Simulation summary

Calculations on half-Heusler RhSbU with r2SCAN meta-GGA yield a crystallographic density D_x of 10.8 g cm⁻³.
With r2SCAN meta-GGA, we obtain for CeRh2Si in Cmcm, No. 63 a volume-specific absorption cross-section σ_abs/V of a small sphere in H₂O (400–700 nm) of 13 μm²/μm³ and a volume-specific absorption cross-section σ_abs/V of a small sphere in H₂O (700–1350 nm) of 4.6 μm²/μm³.